First-principles data

With r2SCAN, we obtain for a H_i^{×} center in Ba2Au4Zn3Ga (P-4m2) (30-atom cell) a D(E) averaged from about 0.4 eV below to about 0.4 eV above EF of 0.415 states/eV per atom. With HSE06, we obtain for a V_Ba^{×} center (18-fold site) in Ba3Au9Sn2 (C2/m) (28-atom cell, from the pure elements) (remark: doubtful: it includes the strain energy of another functional's geometry) an E_form of 3.66 eV.